DFT results

According to r2SCAN+rVV10, K2ZnI4 [P21/m, monoclinic] has a theoretical energy gap of 3.63 eV.
According to DFT (PBE), Ruddlesden-Popper Ba2PbO4 [I4/mmm, tetragonal] has a ρ of 7.08 g/cc, an energy above the convex hull of competing phases of -23 meV/atom and an E_coh per atom of 4.72 eV/atom. In experiments on it, the density is 7.34 g/cm³ (tetragonal).
At the r2SCAN+U+rVV10 level, Li3Ag3Mn2Cl10 [C2/m, monoclinic] shows a ρ of 3.60 g/cc and an energy above the convex hull of competing phases of 20 meV/atom.
At the DFT (PBE) level, Mn3Fe3GeP2 [P-62m, hexagonal] shows a site magnetic moment (max.) of 2.88 μB, a magnetization of 0.32 T, a modulus of the electron spin polarization P(E_F) of 6 % and a ferromagnetic stabilization energy relative to the lowest competing magnetic order of -7 meV per magnetic atom.
At the DFT (PBE) level, double perovskite La2MgMnO6 shows a volume of 12.0 A^3/atom.
According to r2SCAN+rVV10, Ga3IrSe3 [R3m] has a modulus of rigidity of 44 GPa and an elastic modulus of 113 GPa.
According to hybrid DFT (HSE06), (NO2)CoNF4 [Cm, monoclinic] has a HSE06 band gap of 2.94 eV.
At the hybrid DFT (HSE06) level, K35F39 [P2/m] shows a theoretical minimum direct energy gap of 3.24 eV.
According to hybrid DFT (HSE06), LiBe2O2F [Cmc21, orthorhombic] has a ΔE_f of -2.84 eV/atom.
At the spin-polarised G₀W₀@HSE06 (with PBEsol+U's spin-orbit coupling added) level, La2Mn2O3S2 [I4/mmm, tetragonal] (start: HSE06) shows an E_g (HSE06+G0W0+SOC) of 3.26 eV, a conduction-band-edge exchange splitting ΔE_ex (G₀W₀/HSE06 + SOC) of 0.00 eV and a HSE06+G0W0+SOC energy of the lowest empty d level relative to the conduction band minimum of 0.00 eV.
At the DFT (PBE) level, Ti4Nb3Sn [Im-3m, cubic] shows a ρ of 6.89 g/cc, an energy above the convex hull of competing phases of 76 meV/atom, an E_coh per atom of 5.73 eV/atom and a density of states at the Fermi level of 1.70 per eV per atom.
At the r2SCAN+rVV10 level, KNi2AlO6 [Cm, monoclinic] shows a net magnetization of 0.00 Bohr magnetons per atom.
According to DFT (PBE), FePCl8 [F-43m, cubic] has a ρ of 1.70 g/cc, an energy above the convex hull of competing phases of 28 meV/atom and an E_coh per atom of 2.72 eV/atom.
At the RPBE level, CsLa2CuSe6 [C2/c, monoclinic] (compare: mixture) shows a V_RPBE of 32.68 A^3/atom and a formation energy computed using the RPBE functional of -1.254 eV/atom.
According to DFT (r2SCAN), Lu2Re2Al [Cmmm, orthorhombic] has a net magnetization of 0.00 Bohr magnetons per atom.
According to r2SCAN with spin-orbit coupling in second variation, perovskite RbMnF3 [Pm-3m] has a r2SCAN orbital moment on the atom with the largest magnetic moment of 0.000 μB.